Compound & Space group & System & Theory & Remark & Result \\
\hline
Sr2CaSnTe4 & P2/m & - & r²SCAN & - & mean distance from Te to its 6 nearest neighbours 3.281 Å \\
B2 Ba1 Mg1 O6 Sr1 & Cm, #8 & - & r²SCAN+D3(BJ) & - & static dielectric constant 10.8 \\
C1 Rh1 W2 & P6_3/mmc, #194 & - & MACE-MPA-0 (machine-learned potential) & without LO-TO splitting & highest zone-center phonon frequency 444 cm-1 \\
L10 AuCu & P4/mmm & -2.4% uniaxial strain along [001], other dimensions held & HSE06 & doubtful: the k-mesh, or the interpolation on it, may be too coarse & energy relative to the unstrained cell 5.107 meV/atom; uniaxial stress, positive in tension -4.068 GPa \\